[r²SCAN] interstitial carbon in the asymmetric Σ17 (1 5̄ 5)/(7̄ 1̄ 1) boundary with 61.9° misorientation in fluorite-structured CoSi₂, ML-potential energy ranking 35 of 107 (1 = lowest energy), solute loading 0.99 atoms per nm² (remark: not checked against measurements; it moved off that site as it relaxed; may depend on the cell's size): segregation energy E_seg referenced to the lowest-energy site in bulk CoSi₂ (negative = favorable) = 0.00 eV